Calculated properties

scission of surface-bound CH3OH into surface-bound CH3 and OH on Mo(321) predosed with I to 6.3 atoms/nm², 1.11 nm² of surface per periodic cell / rev-vdW-DF2 (remark: a structure isn't fully relaxed; the program warned about an electronic state) / C-O distance in the transition state (breaking bond) 2.26 Å / magnitude of the transition state's imaginary frequency (rigid slab) 173 cm-1 / net Bader charge on the adsorbate in the transition state -0.50 e / zero-point correction to the forward barrier -0.17 eV
C [Fd-3m], S on C's site next to interstitial C, charge +2, atom: C with 3 C at 1.31 to 1.50 Å and 1 S at 1.73 Å, part of the defect / r2SCAN ΔSCF (remark: such values missed their lab check; one k-point can split like atoms by about 0.3 eV) / core-level C 1s binding-energy shift (relative to the perfect crystal) 0.29 eV / initial-state part of the C 1s shift (relative to the perfect crystal) 0.48 eV / final-state (screening) part of the C 1s shift (relative to the perfect crystal) -0.19 eV
gaseous MnCp(C2Me2)(CO)⁻, quartet, anion of: (2-butyne)(carbonyl)(cyclopentadienyl)manganese / PBE0-D3(BJ)//ωB97X-D3(BJ) (remark: a ground state's spin is unsure) / electronic energy of the doublet relative to the quartet 0.33 eV
clean α-Al2O3(1-102) surface, ordered monolayer of the sulfonic acid C10H5F17O3S (R-SO3H → RSO3* + H*, R = 1H,1H,2H,2H-perfluorodecyl, H* on a surface anion), packing density 2.05 molecules/nm², 1 per supercell / rev-vdW-DF2 (remark: this kind of calculation missed its lab check; such tilts were far too large) / tilt of the tails from the surface normal 53 degrees
near-interface O vacancy at SiO2 on fully relaxed Si0.25Ge0.75(001), layer: amorphous SiO2, distance from interface 2: 2.9 Å, bonded atoms: 2 Si / HSE06 hybrid DFT (remark: one site in one model; this method missed its lab check) / effective correlation energy U (charge +1) -2.81 eV
decomposition of adsorbed SiHI3 to adsorbed SiI3 and adsorbed H on silicon-terminated HfSi(210) (indexed with b < c < a) / RPBE//rev-vdW-DF2 (remark: an adsorbate has partly split; it probably has a faster way to split; only an estimate, as no saddle converged; further bonds break past the saddle) / activation barrier from the adsorbed reactant 0.85 eV
α-cristobalite SiO2(101) with 4.9 Q³ silanols/nm², Cl atom (in C6H18ClGaSbSi2; bonded to Ga; accepting an H bond from O) of the adsorbed product of the step O-GaCl2* + Sb(SiMe3)3 → O-GaCl(Sb(SiMe3)2)* + SiMe3Cl (earlier: GaCl3 monomer binds at O-H and loses Cl as HCl), coverage = 0.61/nm2 / PBEsol ΔSCF on r2SCAN+rVV10 geometries (remark: its lab check passed, but had no case like this; the product may have lower forms; less sure, as electrons probably drifted into a level that the hole pulls down) / core-level Cl 2p3/2 binding energy (from the vacuum level of the adsorbate-free surface, calibrated to one measured line) 204.56 eV
Si(001)-(2×1):H at −3.0% in-plane strain, neutral S atom on Si's site, calculated in a cell of 2.22 square nanometers / r2SCAN+rVV10 (remark: a carrier lies partly on the slab's underside; a state is metallic, and so sensitive to the k-mesh) / mean length of the S atom's bonds to the host (in the top atomic layer, without that site's H) 2.30 Å
initially bare tetragonal SrTiO3(001), SrO-ended, after adsorbing 5.0 HF per nm², 1.21 nm² cell / r2SCAN+rVV10 (remark: a rebuilt layer, which a real surface needn't reach) / mean Bader charge before the modification (surface Sr bonded to 2 F of the added atoms) 1.61 e / mean Bader charge after the modification (surface Sr bonded to 2 F of the added atoms) 1.66 e / mean length of the intact back bonds to O before the modification (surface Sr bonded to 2 F of the added atoms) 2.676 Å / mean length of the intact back bonds to O after the modification (surface Sr bonded to 2 F of the added atoms) 2.785 Å
AlN (aluminium nitride) [P6_3mc, No. 186], interstitial Mg at the threading edge (a-type) dislocation, Burgers vector 1/3⟨11-20⟩, line along [0001], glide plane (1-100), core structure: 4 ring, one defect per 10.0 Å of line / HSE06 on r2SCAN geometries (remark: the same calculation in r2SCAN missed its lab check in Si; the clean core has a lower form, which was corrected for; the core shifts or is rebuilt, so it depends on the defects' spacing) / binding energy to the dislocation (positive if they attract, Fermi level 0.5 eV above the valence band) 3.30 eV / binding energy to the dislocation (positive if they attract, Fermi level 3.72 eV above the valence band) 6.91 eV
bare Si(100)-p(2×2) with buckled dimers, reaction GaEt3 → GaEt2* + Et* (dissociative adsorption), calculated in a cell of 1.18 square nanometers / r2SCAN+rVV10 (remark: its k-points omit Γ, so the gap may be too wide) / highest occupied level of the slab (before the step, relative to vacuum) -5.34 eV / lowest unoccupied level of the slab (before the step, relative to vacuum) -4.90 eV
atomic N adsorbed on Si-terminated CoSi2(111) precovered with 9.9 N per nm², 1.12 nm² cell / r2SCAN+rVV10//rev-vdW-DF2 (remark: the same calculation in rev-vdW-DF2 missed its lab check on clean surfaces; the surface itself rearranges; the layer rearranges into a higher form than its reference, and a lower one may exist; may include a further rebuilding of the surface) / formation energy (against NH3(g) and H2(g)) -0.07 eV / change in adsorption energy from the clean surface (positive if weaker) -1.33 eV
CoCp2 adsorbed on fluorinated monoclinic ZrO2(-111), with 18.0 F per nm², coverage 0.75 per nm², intact / HSE06-D3//r2SCAN+rVV10 (remark: not checked against measurements; the gap nearly closes, so it's sensitive to the cell and method; the surface is metastable, as it has a lower form; a bond of the surface opens) / adsorption energy (negative if bound) -1.18 eV
Nb5B6 [Cmmm], with the a axis shorter than b / DFT (PBEsol) (remark: not checked against measurements) / ballistic conductance per area (across the (111) plane) 0.593 ×10¹⁵ S/m² / ballistic conductance per area (mean over all planes) 0.608 ×10¹⁵ S/m²
4H-carborundum, vacancy–H defect pair (Va_{Si}–H_{i}), ground-state structure at each charge state q / DD-r2SCAN (remark: not checked against measurements) / lowest principal value of the elastic dipole (positive if it expands the crystal) (charge 0) 3.9 eV / middle principal value of the elastic dipole (positive if it expands the crystal) (charge 0) 6.3 eV / highest principal value of the elastic dipole (positive if it expands the crystal) (charge 0) 7.1 eV
wurtzite GaN [P63mc], Pb on Ga's site, charge +1, atom: N with 3 Ga at 1.96 Å and 1 Pb at 2.14 Å, 2.1 Å from the defect / PBEsol ΔSCF on r2SCAN geometries (remark: such values missed their lab check) / core-level N 1s binding-energy shift (relative to the perfect crystal) 0.59 eV
the gas-phase protolysis NiCl2 + CH3CH(CH3)OH → Ni(CH3CH(CH3)O)Cl + HCl / ωB97X-D3(BJ) / Ni-O distance (new bond in the first product) 1.70 Å / Ni-O Mayer bond order (new bond in the first product) 1.09 / Hirshfeld charge on the Ni in the first product 0.39 e / H-Cl distance (new bond in the second product) 1.28 Å / H-Cl Mayer bond order (new bond in the second product) 0.99
a-In–Ga–Zn–O with cation ratio In:Ga:Zn = 1:4:1, Zn atom (bonded to 4 O at 1.93 to 2.00 Å), quenched, defect-free, sample ID 4 / HSE06 on r2SCAN geometries (remark: such values missed their lab check; a learned potential made the glass) / quadrupole coupling C_Q of ⁶⁷Zn -19.6 MHz
bixbyite yttrium(III) oxide, migration of the Zn_{Y}–Va_{Y} pair, path: the lowest for long-range travel, charge -4 / HSE06 hybrid DFT (remark: the pair may not be bound; a rival form or path lies close; not checked against measurements) / lowest principal value of the saddle's elastic dipole less the ground state's orientation average (positive if it expands the crystal) -13.4 eV / middle principal value of the saddle's elastic dipole less the ground state's orientation average (positive if it expands the crystal) -8.5 eV / highest principal value of the saddle's elastic dipole less the ground state's orientation average (positive if it expands the crystal) 3.1 eV
reaction Al(CH3CH(CH2)CH3)2(Cp)* → Al(CH3CH(CH2)CH3)(Cp)* + CH3CH(CH2)CH3* on Al/Cu-terminated η2-CuAl(001) (axes b < c < a) / r2SCAN+rVV10//rev-vdW-DF2 (remark: the same calculation in rev-vdW-DF2 missed its lab check; an adsorbate's ring lies on the surface, and has nearly left its metal) / activation barrier from the adsorbed reactant 0.08 eV
MgSiO3 (amorphous), one N2 molecule, at the bottleneck of one simulation cell, centered 1.95 Å from the nearest atom of the unperturbed glass, shortest guest–host contact N···O 2.28 Å / rev-vdW-DF2 on r2SCAN+rVV10 geometries (remark: not checked against measurements; a learned potential made the glass; bonds of the glass change; a lower path may be missing) / barrier to permeation (highest point of the easiest path through the glass, relative to the free gas) 2.80 eV / barrier to diffusion (highest point of the easiest path through the glass, relative to the lowest site) 2.22 eV
the reaction OCCH2CC(O)O* → CH2CC(O)O* + CO* on Ir(100) / optB88-vdW//rev-vdW-DF2 (remark: the same calculation in rev-vdW-DF2 missed its lab check) / activation barrier from the adsorbed reactant 0.73 eV
reaction AlH3(N(CH3)3)* → AlH3* + N(CH3)3* on Al/Cu-terminated θ-CuAl2(101) / harmonic transition-state theory on RPBE//rev-vdW-DF2 (remark: the barrier may be far too high, as the path may not begin at the reactant's lowest pose; it probably has a faster way to split) / log10 of the backward rate constant in s⁻¹ (300 °C, per site at unit coverages) 8.8 / log10 of the reaction probability per collision from the gas (300 °C) -5.8
the product complex of the gas-phase protolysis WBr4F + HF → WBr3F2 + HBr, doublet / ωB97X-D3(BJ) / H-Br distance (bond that the reaction forms) 1.43 Å / H-Br Mayer bond order (bond that the reaction forms) 0.94